| formula | case | functional | remark | effective correlation energy U (charge +1) [eV] |
|---|---|---|---|---|
| W on Ga's site near the interface of amorphous HfO2 on amorphous InGa3Zn2O8 | 0.9 Å into the amorphous InGa3Zn2O8 from interface 2, at a site bonded to 4 O | HSE06 hybrid DFT | one site in one model; includes a wider rearrangement of the stack | -0.39 |